DFT results

r²SCAN+rVV10 gives Au single atom + 2 V_Se2 (adjacent columns) in free-standing 1H-MoSe<sub>2</sub> monolayer (where the adatom comes to rest) a Bader charge of Au of -0.39 e, a Hirshfeld moment of Au of 0.04 μB, a net spin moment of 1 μB, a shortest Au-Mo distance of 2.52 Å and a shortest Au-Se distance of 2.57 Å.

r²SCAN-D4//ωB97X-D3(BJ) predicts that gas-phase abstraction from InCl<sub>3</sub> by SiCl<sub>3</sub> to form InCl<sub>2</sub> and SiCl<sub>4</sub> has a reaction enthalpy at 298 K of -94.5 kJ/mol.

HSE06 on r²SCAN+rVV10 geometries gives polar orthorhombic (Pca2_1) Hf<sub>0.5</sub>Zr<sub>0.5</sub>O<sub>2</sub>, Sn on 6.25% of cation sites, uncompensated O vacancies on 1.56% of O sites (fully relaxed, single Hf<sub>15</sub>Zr<sub>15</sub>Sn<sub>2</sub>O<sub>63</sub> SQS) (remark: not checked against measurements) a calculated band gap (counting any defect levels) of 3.65 eV.

transition-state theory on rev-vdW-DF2//r²SCAN+rVV10 predicts that the etch step *AlF2 + *O + HF(g) + HF(g) → *AlF2-F + *O-H + HF(g) (HF splitting its H-F bond over AlF2 and O, with a second HF as the proton's relay) on amorphous Al<sub>2</sub>O<sub>3</sub> with a surface F coverage of 7.2 nm⁻² (Al centre initially coordinated by F at 1.65 and 1.72 Å and by O at 1.79 and 1.82 Å, 1.11 nm² supercell) (remark: not checked against measurements; a higher saddle may lie on the way; a lower path may exist; one patch of a glass that a learned potential made; one site of one small amorphous model; the barrier may be largely the molecule's release from another site; the products lie above the transition state; the surface is metastable, as it has a lower form) has a log10 of the rate constant of crossing the barrier in s⁻¹ (from the adsorbed state, 25 °C) of -4.4, a log10 of the rate constant of crossing the barrier in s⁻¹ (from the adsorbed state, 250 °C) of 3.2 and a log10 of the rate constant of crossing the barrier in s⁻¹ (from the adsorbed state, 600 °C) of 7.3.

DLPNO-CCSD(T)/CBS//B3LYP-D4 plus ωB97M-V/SMD solvation predicts that the hydrolysis of the Ge–H bond of GeH<sub>3</sub>-H in water (+3 explicit H2O, pure H2O, direct, no adduct) (remark: this method missed its lab check; the change with temperature is unreliable; ωB97M-V's barriers for Ge and SiGe are far above those from measured etch rates) has a log10 of the Eyring rate per bond in s⁻¹ (80 °C, in pure water) of -19.1 and a log10 of the Eyring rate per bond in s⁻¹ (160 °C, in pure water) of -14.5.

HSE06 hybrid DFT predicts that V_O + F near the interface of a-HfO<sub>2</sub> on a-InGa<sub>3</sub>Zn<sub>2</sub>O<sub>8</sub> (in the amorphous InGa<sub>3</sub>Zn<sub>2</sub>O<sub>8</sub>, 0.7 Å away from interface 1) (remark: one site in one model; shallow levels aren't counted) has a stable charge across the gap of amorphous InGa3Zn2O8 of 1 e.

ωB97M-V//r²SCAN+rVV10 predicts that the reaction N-H* + SiH2(NHtBu)2 → N-SiH2(NHtBu)* + tBuNH2 (first ligand exchange) on β-phase Si<sub>3</sub>N<sub>4</sub>(0001) with surface group densities of 6.0 nm⁻² (NH<sub>2</sub>) and 6.0 nm⁻² (NH) (1.50 nm² supercell) (remark: not checked against measurements) has an adsorption energy before reaction (negative if bound) of -0.74 eV, a reaction energy (from the separated reactants to the separated products) of -0.46 eV, a reaction energy (from the separated reactants to the adsorbed products, before desorption) of -1.06 eV and a desorption energy of the gaseous product of 0.60 eV.

ωB97X-D3(BJ) predicts that the gas-phase reaction Hf(MeCp)2(CH3)2 + B(OH)(OSiH3)2 → Hf(OB(OSiH3)2)(MeCp)2(CH3) + CH4 (second reactant: a molecular model of boron's hydroxyl; surface modeled: silica) has a reaction entropy at 298 K and 1 bar of -48.8 J/(mol K) and a zero-point contribution to the reaction enthalpy of -0.8 kJ/mol.

LAK on r²SCAN geometries gives a Ga atom (neighbours O at 1.80, 1.82, 1.84 and 1.85 Å; nearest metal Ga at 2.83 Å; 2.65 Å from the defect) at interstitial H (charge 0; as H on metal; nearest metals Ga at 1.8 Å, Ga at 2.2 Å, Ga at 2.6 Å, Ga at 2.8 Å and Ga at 3.4 Å) in amorphous Ga2O3 (remark: a learned potential made the glass; this form is never the stable one in HSE06) a net s spin on the atom (in its PAW sphere) of -0.001 electrons, a net p spin on the atom (in its PAW sphere) of -0.002 electrons and a net d spin on the atom (in its PAW sphere) of 0.000 electrons.

r2SCAN meta-GGA predicts that an In atom (bonded to 5 O at 2.08 to 2.21 Å) in amorphous In-Zn-O with In:Zn = 2:1 (pristine, quenched model 1) (remark: such values missed their lab check, which had only other elements; a learned potential made the glass) has a quadrupole coupling C_Q of ¹¹⁵In of 279 MHz and a field-gradient asymmetry η of 0.83.

optB88-vdW on rev-vdW-DF2 geometries gives an ordered monolayer of the phosphonic acid C2H7O3P (R-PO(OH)2 → RPO3H* + ½ H2, R = ethyl) on bare TiN(100) (3.2 molecules per nm², 2 per cell) (remark: not checked against measurements; noisy by about 0.05 eV) a work function of the uncoated surface of 3.19 eV.

DFT-LDA gives Hf<sub>0.5</sub>Zr<sub>0.5</sub>O<sub>2</sub> with the monoclinic P21/c structure, La acceptors on 6.25% of the cation sublattice, O-site vacancies (1.56%) providing charge compensation (polar-phase (111) in-plane lattice, ε<sub>∥</sub> = +2%, this phase in its lowest-energy epitaxial orientation, single quasirandom Hf<sub>15</sub>Zr<sub>15</sub>La<sub>2</sub>O<sub>63</sub> supercell) (remark: not checked against measurements) a mean static permittivity (at fixed strain) of 20.2, a static permittivity normal to the film (at fixed strain, with its long axis at about 55° to the film's normal, its twofold axis at about 55° to the film's normal and the normal within its obtuse angle) of 20.6, a mean optical permittivity of 5.28, a lowest principal static permittivity (at fixed strain) of 17.5, a middle principal static permittivity (at fixed strain) of 21.0 and a highest principal static permittivity (at fixed strain) of 22.2.

CCSD(T) with measured sublimation enthalpies and rev-vdW-DF2's formation energy of the solid predicts that the reaction 3 Ir(CH2CHCH2)(CO)3(g) + 5 SiH3N(CH3)2(g) → Ir3Si5(s) + 3 CH3CHCH2(g) + 5 CH3NCH2(g) + 9 CO(g) + 17/2 H2(g) has a reaction enthalpy at 298 K of 2.86 eV.

r2SCAN meta-GGA gives an O atom (bonded to 2 Ga and 2 Zn; 3.32 Å from the defect) at an O vacancy (charge 0; the missing O was bonded to 1 In, 1 Ga and 2 Zn; nearest metals Ga at 1.6 Å, Zn at 1.7 Å, In at 2.4 Å, Zn at 2.6 Å and Zn at 3.3 Å) in amorphous In-Ga-Zn oxide (In:Ga:Zn = 1:1:4) (remark: such values missed their lab check; a learned potential made the glass) a quadrupole coupling C_Q of ¹⁷O of 4.28 MHz and a field-gradient asymmetry η of 0.19.

transition-state theory on optB88-vdW//r²SCAN+rVV10 predicts that the reaction Hf(NMe2)4 → C8H23HfN4* + H* (by C-H scission; Hf(NMe2)4 = tetrakis(dimethylamido)hafnium) at a full inhibitor layer of 1,2-ethanedithiol (bound by ethanedithiol → C2H4* + 2 S* + H2; 2.0 per nm²), less one molecule per cell, on clean (110) surface of tungsten (in-plane cell area 1.48 nm², pressure of the gas 10 Pa) (remark: not checked against measurements; assumes that the H is carried off; with estimated vibrations) has a log10 of the net rate per site in s⁻¹, ignoring competing reactions (150 °C) of 4.1, a log10 of the net rate per site in s⁻¹, ignoring competing reactions (250 °C) of 4.0 and a log10 of the net rate per site in s⁻¹, ignoring competing reactions (350 °C) of 3.1.

ωB97M-V//ωB97X-D3(BJ) predicts that the gas-phase dissociation Sn(OtBu) → Sn + OtBu (remark: not checked against measurements; an atom's spin-orbit lowering may be too small) has a bond dissociation energy at 0 K of 3.21 eV.

r²SCAN ΔSCF on r²SCAN+rVV10 geometries predicts that a surface O atom (bonded to 2 Hf, and to Ga of the adsorbate; level with the adsorbate-free surface's top heavy atom) beside intact adsorbed GaMe3 on HfO<sub>2</sub>(-111) (monoclinic, clean surface) (areal coverage of 0.76 per square nanometer) (remark: its lab check passed, but had no case like this) has a core-level O 1s binding energy (from the vacuum level of the adsorbate-free surface, calibrated to one measured line) of 534.90 eV, a core-level O 1s binding-energy shift (relative to the substrate's own line) of -0.59 eV, an initial-state part of the O 1s shift (relative to the substrate's own line) of -0.77 eV and a final-state (screening) part of the O 1s shift (relative to the substrate's own line) of 0.18 eV.

PBE0-D3(BJ)//ωB97X-D3(BJ) predicts that gaseous Mo(EtCp)(CO)(NO) (name: carbonyl(ethylcyclopentadienyl)(nitrosyl)molybdenum) (remark: not checked against measurements; the double hybrid and the other functionals disagree) has a vertical ionization energy of 7.05 eV and an adiabatic ionization energy of 6.72 eV.

r²SCAN-D4/SMD//B3LYP-D4 predicts that the aqueous cleavage of the Si-Ge bond of Si(OSiH3)(GeH3)2-GeH3 (a cluster model of SiGe under its native oxide) by HF (1 M etchant, 3 more waters treated explicitly, associative channel) (remark: this method missed its lab check; the change with temperature is unreliable; ωB97M-V's barriers for Ge and SiGe are far above those from measured etch rates) has a log10 of the Eyring rate per bond in s⁻¹ (80 °C, 1 mol/L of etchant) of -0.5.

DD-PBE0 gives N occupying the oxygen site in amorphous 3:2:1 In-Ga-Zn oxide (O site, pre-defect bonds to In of 2.08/2.13/2.27 Å, E<sub>F</sub> = E<sub>C</sub>, vs. ½N<sub>2</sub> and ½O<sub>2</sub>) (remark: a learned potential made the glass; not checked against measurements, and a related check on crystals missed; one site in one model) a formation energy (charge +1) of 5.46 eV and a formation energy (charge -1) of 3.25 eV.

B2GP-PLYP-D3(BJ)//ωB97X-D3(BJ) gives the polar dissociation of an isolated GeF<sub>2</sub>Cl molecule to GeF<sub>2</sub>⁺ and Cl⁻ by electron impact (remark: not checked against measurements) a thermochemical threshold energy at 0 K of 9.59 eV.

PBE0-D3(BJ) predicts that gaseous Mo(Me-amd)3 (Me-amd: N,N'-dimethylacetamidinato) has an energy of the doublet relative to the quartet of 58.7 kJ/mol.

one-shot HSE06 on r²SCAN+rVV10 orbitals and geometries predicts that a free-standing (110) film of 16 cation layers cut from monoclinic (P21/c) ZrO2 (bare) (remark: not checked against measurements; the k-mesh can miss a band edge) has an ionisation energy (mean of both faces) of 6.79 eV, an electron affinity (mean of both faces) of 1.50 eV and a calculated band gap (counting any surface states) of 5.29 eV.

ωB97M-V//ωB97X-D3(BJ) gives the gas-phase dissociative ionization e⁻ + HfCp2(NH2)2 → HfCp2(NH2) + NH2⁺ + 2 e⁻ (remark: not checked against measurements) a thermochemical threshold energy at 0 K of 14.86 eV.